{"formula": "Be₂Mg₃Se₂Te₃", "sg": "R3m, No. 160", "xc": "r2SCAN+rVV10", "calculated direct band gap [eV]": 1.901}
{"formula": "C6H2B2Cl2O4", "sg": "P-1", "xc": "DD-RSH-CAM", "calculated direct band gap [eV]": 6.561}